Compound, Symmetry, Case, Theory, Result
4H-SiC, P63mc, interstitial Ar, DFT-r2SCAN, "distance from the Ar atom to its nearest neighbour, C (charge +2) 1.75 Å; distance from the Ar atom to its nearest neighbour, C (charge +1) 2.02 Å; distance from the Ar atom to its nearest neighbour, Si (charge 0) 2.00 Å"
C, Fd-3m, interstitial Ar, DD-RSH-CAM, "distance from the Ar atom to its nearest neighbour, C (charge +2) 1.60 Å; distance from the Ar atom to its nearest neighbour, C (charge +1) 1.50 Å; distance from the Ar atom to its nearest neighbour, C (charge 0) 1.46 Å"